Computed values

With r2SCAN+rVV10, we obtain for stannite CuZn2GaSe4 a magnetic moment of 0.0 μB per atom.